Calculated properties

dried amorphous SiO₂ surface exposing strained Si sites (free OH density 1.4 nm⁻²), reaction HfCl4 → HfCl3* + Cl* (opening one of the surface's Si-O bonds), 10 Pa gas pressure, 1.45 nm² cell | transition-state theory on ωB97M-V//r²SCAN+rVV10 (remark: r2SCAN+rVV10 missed its lab check on sticking probabilities; a higher saddle may lie on the way; one patch of a glass that a learned potential made; the slab has a lower form) | Arrhenius activation energy for reaction from the adsorbed state (250 °C): 0.22 eV | log10(k/s⁻¹) from the adsorbed state at 250 °C: 10.7 | log10(k_−1/s⁻¹) for the reverse step at 250 °C: -5.7 | log10 of the reaction probability at 250 °C: 0.0
bare (110) face of tungsten, reaction [C3H2N2]H* + MoCl5 → [C3H2N2]MoCl4* + HCl at a full inhibitor layer of imidazole (bound by imidazole → C3H3N2* + ½ H2; 6.1 per nm²), 10 Pa gas pressure, 1.48 nm² cell | transition-state theory on optB88-vdW//r²SCAN+rVV10 (remark: not checked against measurements; each molecule is taken to wait as the bound ion; from a constrained structure, not a true saddle; the adsorbed precursor is ionized, so this holds only at about one per cell; with estimated vibrations) | Arrhenius activation energy for reaction from the adsorbed state (400 °C): 2.43 eV | log10(k/s⁻¹) from the adsorbed state at 400 °C: -6.8
HfO₂(-111) (monoclinic, hydroxylated, terminal OH 2.3/nm², bridging OH 2.3/nm²), reaction O-H* + Hf(NEtMe)4 → O-Hf(NEtMe)3* + HNEtMe (Hf(NEtMe)4 = tetrakis(ethylmethylamido)hafnium), 10 Pa gas pressure, 1.31 nm² cell | transition-state theory on HSE06-D3(BJ)//r²SCAN+rVV10 (remark: r2SCAN+rVV10 missed its lab check on sticking probabilities) | Arrhenius activation energy for reaction from the adsorbed state (250 °C): 0.15 eV | log10(k/s⁻¹) from the adsorbed state at 250 °C: 10.8 | log10(k_−1/s⁻¹) for the reverse step at 250 °C: 4.2 | log10 of the reaction probability at 250 °C: 0.0
β-Si3N4(0001) with 6.0 OH and 6.0 NH per nm², carrying the product of O-H* + RuCp2 → O-Ru(C5H5)* + CpH, reaction Ru(C5H5)* + H2 → RuH(C5H5)* + H* (with that H on an atom that held the fragment), 10 Pa gas pressure, 1.50 nm² cell | transition-state theory on optB88-vdW//r²SCAN+rVV10 (remark: not checked against measurements; a higher saddle may lie on the way; an unconfirmed saddle; from a constrained structure, not a true saddle; the slab has a lower form) | Arrhenius activation energy for reaction from the adsorbed state (250 °C): 1.01 eV | log10(k/s⁻¹) from the adsorbed state at 250 °C: 3.0 | log10(k_−1/s⁻¹) for the reverse step at 250 °C: 8.7 | log10 of the forward turnover frequency in s⁻¹ at 250 °C, neglecting the reverse reaction: -3.7
pristine (100) surface of TiN, reaction Ru(tmm)(CO)3 → Ru(tmm)(CO)2* + CO* (Ru(tmm)(CO)3 = tricarbonyl(trimethylenemethane)ruthenium) at a full inhibitor layer of phenol (bound by phenol → C6H5O* + ½ H2; 5.6 per nm²), less one molecule per cell,, 10 Pa gas pressure, 1.78 nm² cell | transition-state theory on r²SCAN+rVV10 (remark: not checked against measurements; from a constrained structure, not a true saddle; with estimated vibrations) | Arrhenius activation energy for reaction from the adsorbed state (250 °C): 4.24 eV | log10 of the frequency factor for reaction of the adsorbed molecule in s⁻¹ at 250 °C: 11.3 | log10(k/s⁻¹) from the adsorbed state at 250 °C: -29.5 | log10 of the reaction probability at 250 °C: -40.8
Mo(110) with a (2×1) overlayer of 0.5 ML O in threefold hollow sites, reaction Ru(tmm)(CO)3 → RuC6H6O2* + CO* (Ru(tmm)(CO)3 = tricarbonyl(trimethylenemethane)ruthenium) at a full inhibitor layer of butanethiol (bound by BuSH → C4H9S* + ½ H2; 5.0 per nm²), less one molecule per cell,, 10 Pa gas pressure, 1.82 nm² cell | transition-state theory on optB88-vdW//r²SCAN+rVV10 (remark: not checked against measurements; a higher saddle may lie on the way; an unconfirmed saddle; the reference layer relaxed to a lower form; with estimated vibrations) | Arrhenius activation energy for reaction from the adsorbed state (250 °C): 2.25 eV | log10(k/s⁻¹) from the adsorbed state at 250 °C: -9.2 | log10(k_−1/s⁻¹) for the reverse step at 250 °C: 3.5 | log10 of the forward turnover frequency in s⁻¹ at 250 °C, neglecting the reverse reaction: -17.7
wurtzite CoO(0001) with 5.7 bridging OH per nm² (a model of cobalt's native oxide), reaction Ru(tmm)(CO)3 → C7H5O3Ru* + H* (by C-H scission, and then H2O leaves to the gas; Ru(tmm)(CO)3 = tricarbonyl(trimethylenemethane)ruthenium) at a full inhibitor layer of aniline (bound by aniline + OH* → C6H6N* + H2O; 3.6 per nm²), less one molecule per cell,, 1.40 nm² cell, gas at 10 Pa | transition-state theory on optB88-vdW//r²SCAN+rVV10 (remark: not checked against measurements; an unconfirmed saddle; this method nearly closes the oxide's gap; with estimated vibrations) | Arrhenius activation energy for reaction from the adsorbed state (250 °C): 1.04 eV | log10(k/s⁻¹) from the adsorbed state at 250 °C: 1.9 | log10 of the reaction probability at 250 °C: -9.3
bare (111) face of copper, reaction [C4H9S]* + Si(NCO)4 → NCO* + [C4H9S]Si(NCO)3 at a full inhibitor layer of butanethiol (bound by BuSH → C4H9S* + ½ H2; 6.1 per nm²), 10 Pa gas pressure, 1.48 nm² cell | transition-state theory on r²SCAN+rVV10 (remark: not checked against measurements; a surface atom is drawn up, over an unknown barrier; an inhibitor lifts off the surface, over an unknown barrier; from a constrained structure, not a true saddle; with estimated vibrations) | Arrhenius activation energy for reaction from the adsorbed state (250 °C): 4.39 eV | log10 of the frequency factor for reaction of the adsorbed molecule in s⁻¹ at 250 °C: 11.8 | log10(k/s⁻¹) from the adsorbed state at 250 °C: -30.4 | log10 of the reaction probability at 250 °C: -45.4
bare Ru(0001), reaction Hf(NMe2)4 → C8H23HfN4* + H* (by C-H scission; Hf(NMe2)4 = tetrakis(dimethylamido)hafnium) at a full inhibitor layer of CF3C2H4SH (bound by CF3C2H4SH → C3H4SF3* + ½ H2; 5.7 per nm²), 1.57 nm² cell, gas at 10 Pa | transition-state theory on optB88-vdW//r²SCAN+rVV10 (remark: not checked against measurements; a surface atom is drawn up, over an unknown barrier; from a constrained structure, not a true saddle; with estimated vibrations) | Arrhenius activation energy for reaction from the adsorbed state (250 °C): 5.31 eV | log10(k/s⁻¹) from the adsorbed state at 250 °C: -42.5 | log10 of the reaction probability at 250 °C: -55.7
ZnO(0001) (wurtzite, hydroxylated, bridging OH 5.6/nm²), reaction O-H* + HfCl4 → O-HfCl3* + HCl at a full inhibitor layer of (dimethylamino)trimethylsilane (bound by SiMe3(NMe2) + H* → SiC3H9* + C2H7N; 2.8 per nm²), less one molecule per cell,, 10 Pa gas pressure, 1.44 nm² cell | transition-state theory on HSE06-D3(BJ)//r²SCAN+rVV10 (remark: not checked against measurements; from a constrained structure, not a true saddle; the polar slab has an unscreened field; the products lie above the transition state; with estimated vibrations) | Arrhenius activation energy for reaction from the adsorbed state (250 °C): 0.91 eV | log10(k/s⁻¹) from the adsorbed state at 250 °C: 4.3 | log10 of the reaction probability at 250 °C: 0.0
pristine (110) surface of NiAl, reaction MoO2Cl2 → MoO2Cl* + Cl* at a full inhibitor layer of butanethiol (bound by BuSH → C4H9S* + ½ H2; 6.5 per nm²), 10 Pa gas pressure, 0.92 nm² cell | transition-state theory on r²SCAN+rVV10 (remark: not checked against measurements; an inhibitor lifts off the surface, over an unknown barrier; from a constrained structure, not a true saddle; includes a rearrangement of the surface; the inhibitors move aside, over an unknown barrier; the top may be a constrained point on the way into the layer; with estimated vibrations) | Arrhenius activation energy for reaction from the adsorbed state (400 °C): 1.16 eV | log10 of the frequency factor for reaction of the adsorbed molecule in s⁻¹ at 400 °C: 11.2 | log10(k/s⁻¹) from the adsorbed state at 400 °C: 2.6 | log10 of the forward turnover frequency in s⁻¹ at 400 °C, neglecting the reverse reaction: -6.2
bare CoSi2(111), ending in a Si-Co-Si trilayer, reaction HfCl4 → HfCl3* + Cl* at a full inhibitor layer of butanethiol (bound by BuSH → C4H9S* + H*; 3.6 per nm²), less one molecule per cell,, 1.10 nm² cell, gas at 10 Pa | transition-state theory on optB88-vdW//r²SCAN+rVV10 (remark: not checked against measurements; from a constrained structure, not a true saddle; the top may be a constrained point on the way into the layer; with estimated vibrations) | Arrhenius activation energy for reaction from the adsorbed state (250 °C): 0.42 eV | log10(k/s⁻¹) from the adsorbed state at 250 °C: 9.0 | log10(k_−1/s⁻¹) for the reverse step at 250 °C: 9.6 | log10 of the forward turnover frequency in s⁻¹ at 250 °C, neglecting the reverse reaction: 3.4